{"formula": "a-In–Ga–Zn–O with cation ratio In:Ga:Zn = 5:1:3", "case": "O atom (bonded to 4 In at 2.15 to 2.22 Å) (the highest in coupling of 3 such), quenched structure 1, no defects", "xc": "r²SCAN", "remark": "such values missed their lab check; a learned potential made the glass", "quadrupole coupling C_Q of ¹⁷O [MHz]": 2.63, "field-gradient asymmetry η": 0.70}
{"formula": "O–Cu pair (neutral atoms, isolated)", "case": "screened-to-unscreened ratio of the internuclear potential, for the lowest state found", "xc": "scalar-relativistic r²SCAN", "remark": "not checked against measurements", "screening function (0.4 Å apart)": 0.108, "screening function (0.45 Å apart)": 0.0842, "screening function (0.5 Å apart)": 0.0661, "screening function (0.6 Å apart)": 0.0419, "screening function (0.7 Å apart)": 0.0275, "screening function (0.8 Å apart)": 0.0183}
{"formula": "gas-phase silylation Cu(P(CH3)3)Cp + SiH4 → Cu(P(CH3)3)(SiH3) + CpH", "xc": "transition-state theory with Eckart tunneling on PBE0-D3(BJ)//ωB97X-D3(BJ)", "remark": "not checked against measurements", "log10 of the rate constant in cm³ molecule⁻¹ s⁻¹ (100 °C, high-pressure limit)": -26.3, "log10 of the rate constant in cm³ molecule⁻¹ s⁻¹ (200 °C, high-pressure limit)": -23.6, "log10 of the rate constant in cm³ molecule⁻¹ s⁻¹ (300 °C, high-pressure limit)": -21.8, "log10 of the rate constant in cm³ molecule⁻¹ s⁻¹ (400 °C, high-pressure limit)": -20.5}
{"formula": "low-density amorphous InGaZnO4 (5.24 g/cm³)", "case": "O atom (bonded to 4 In; 3.95 Å from the defect) at an O vacancy (charge 0; the missing O was bonded to 2 In and 2 Zn; nearest metals In at 1.7 Å, Zn at 1.9 Å, In at 2.1 Å, Zn at 2.1 Å and Ga at 3.4 Å)", "xc": "LAK on r²SCAN geometries", "remark": "such values missed their lab check; a learned potential made the glass", "quadrupole coupling C_Q of ¹⁷O [MHz]": -2.12}
{"formula": "bare Rh(111)", "case": "N atom (bonded to 3 Rh of the surface) of reacted NF3 (split into N (on Rh) and 3 × F (on Rh)), coverage 1.01 per nm²", "xc": "RPBE ΔSCF on r²SCAN+rVV10 geometries", "remark": "not checked against measurements; other products may be lower", "core-level N 1s binding-energy shift (relative to N bonded to 3 F in gaseous NF3, after adding the adsorbate-free surface's work function) [eV]": -11.48}
{"formula": "alpha-quartz SiO2", "case": "native O interstitial neighboring Hf on the Si site (O_{i}–Hf_{Si}), q = -2, point group C1", "xc": "HSE06 at r²SCAN's lattice", "bond length O-Si (at the defect) [Å]": 1.683}
{"formula": "hawleyite (CdS)", "case": "As on the S site (As_{S})", "xc": "r²SCAN", "distance from the As atom to its nearest neighbour, S (charge +3) [Å]": 2.29, "displacement of the As atom from the lattice site (charge +3) [Å]": 1.66, "distance from the As atom to its nearest neighbour, S (charge +2) [Å]": 2.28, "displacement of the As atom from the lattice site (charge +2) [Å]": 0.74, "distance from the As atom to its nearest neighbour, Cd (charge 0) [Å]": 2.56, "displacement of the As atom from the lattice site (charge 0) [Å]": 0.05}
{"formula": "B2 ScRh", "case": "DFT-r2SCAN optimised crystal structure", "xc": "GGA-PBEsol", "product ρλ of resistivity and mean free path (constant mean free path) [×10⁻¹⁶ Ω m²]": 16.4}
{"formula": "wz-AlN:Zn,Hf with 8.33% Zn and 8.33% Hf as percentages of all cation sites", "case": "(0001) film, biaxial strain ε = +1%, one quasi-random cation arrangement in an Al40Zn4Hf4N48 cell", "xc": "r²SCAN+rVV10", "remark": "this method missed its lab check", "optical permittivity perpendicular to c": 4.63, "optical permittivity along c": 4.90}
{"formula": "In2O3 (amorphous)", "case": "O atom (bonded to 3 In; 3.36 Å from the defect) at an O vacancy (charge 0; the missing O was bonded to 4 In; nearest metals In at 1.8 Å, In at 2.0 Å, In at 2.6 Å, In at 3.0 Å and In at 3.7 Å)", "xc": "LAK on r²SCAN geometries", "remark": "such values missed their lab check; a learned potential made the glass; it may ionize in a larger cell", "quadrupole coupling C_Q of ¹⁷O [MHz]": 5.13}
{"formula": "gas-phase reaction SeMeCl → SeMe + Cl", "xc": "ωB97M-V//PBE0-D3(BJ)", "bond dissociation enthalpy at 298 K [kJ/mol]": 257.0, "Gibbs energy of reaction at 298 K and 1 bar [kJ/mol]": 222, "Gibbs energy of reaction at 500 K and 1 bar [kJ/mol]": 198, "Gibbs energy of reaction at 700 K and 1 bar [kJ/mol]": 174}
{"formula": "loss of one N atom from adsorbed HCN to the Ru(10-15) surface, leaving CH* and N*", "xc": "optB88-vdW//rev-vdW-DF2", "remark": "the same calculation in rev-vdW-DF2 missed its lab check", "activation barrier from the adsorbed reactant [eV]": 0.86, "energy of the transition state relative to the gas-phase reactant [eV]": -1.64}
{"formula": "polar Pca2₁ ZrO2 with cation-site fractions of 3.12% Sr and 3.12% Mo", "case": "unstressed, one Zr30SrMoO64 special quasi-random structure, single-domain, long axis labelled 1, positive 3 along the polarization relative to the fluorite parent phase", "xc": "LDA", "remark": "not checked against measurements", "piezoelectric constant d33 [pm/V]": -3.9, "piezoelectric constant d31 [pm/V]": -2.2, "piezoelectric constant d32 [pm/V]": -2.6, "piezoelectric constant d15 [pm/V]": -2.2, "piezoelectric constant d24 [pm/V]": 10.4, "piezoelectric constant d33,f of a clamped film (along c) [pm/V]": -5.61}
{"formula": "gas-phase reaction AsEt3 → AsHEt2 + C2H4", "xc": "r²SCAN-D4//PBE0-D3(BJ)", "remark": "not checked against measurements", "reaction enthalpy at 298 K [kJ/mol]": 113.8}
{"formula": "O loss from MoOI4* to give MoI4* and O* on the Si-terminated (10-11) facet of hexagonal-phase MoSi2", "xc": "RPBE//rev-vdW-DF2", "remark": "the saddle has no imaginary mode on a rigid slab; further bonds break past the saddle", "activation barrier from the adsorbed reactant [eV]": 0.26, "energy of the transition state relative to the gas-phase reactant [eV]": -1.56}
{"formula": "beta-Si3N4", "case": "Si antisite on the N site neighboring O on the N site (Si_{N}–O_{N}), charge -2, C1 symmetry, local vibrational mode: the only one, in a phonon gap", "xc": "r²SCAN", "remark": "may lie within the host's longitudinal optical band", "share of the mode's kinetic energy (on a Si 1.64 Å from the defect's O)": 0.19, "share of the mode's kinetic energy (on the defect's O)": 0.16, "share of the mode's kinetic energy (on a Si 1.63 Å from the defect's O)": 0.16, "share of the mode's kinetic energy (on a nearby Si)": 0.07}